First-principles data

| formula | space group | system | functional | remark | surface energy σ [J/m^2] |
|---|---|---|---|---|---|
| AgAlSiTe$_4$ | #82 | (101) face | r²SCAN+rVV10 | - | 0.51 |
| CsZnAuSe$_2$ | #67 | (201) face | r2SCAN | - | 0.32 |
| Aurivillius-phase BBN | - | (310) face | r2SCAN | - | 0.85 |
| In$_4$SnSe$_4$ | #205 | (100) face | r2SCAN | - | 0.49 |
| Hg$_2$Mn$_3$O$_8$ | #12 | (100) face | r²SCAN+U | - | 0.76 |
| InGa$_2$AlO$_6$ | #8 | (100) face | r2SCAN | - | 0.73 |
| GaSn2Bi | R3m | (01-15) surface | r2SCAN | - | 0.58 |
| C14 MoBe$_2$ | #194 | (20$\bar{2}$1) face | r²SCAN+rVV10 | - | 3.47 |
| Sr$_3$GeO$_5$ | #140 | (112) face | r2SCAN | - | 1.04 |
| ScMo$_2$O$_6$ | #136 | (211) face | r2SCAN | - | 1.14 |
| V$_8$N | #136 | (221) face | r2SCAN | - | 2.84 |
| ordered Zr$_{0.5}$Ti$_{0.5}$W$_2$ | #216 | (111) face | r2SCAN | - | 3.24 |
| Th$_2$CI$_3$ | #72 | (110) face | r2SCAN | - | 0.10 |
| B2 ScIr | #221 | (111) face | r2SCAN | - | 2.32 |
| AgGaTeSe | I212121 | (101) surface | r2SCAN | - | 0.34 |
| Mn$_3$Fe$_3$(PO$_4$)$_4$ | #2 | ($\bar{1}$21) face | r2SCAN | perhaps lowered by a distortion | 0.74 |